Simulation summary

According to HSEsol, K3F2Br(1 0 0) surface in #71 (film thickness 8.5 Å) has a calculated lowest direct bandgap of 4.917 eV.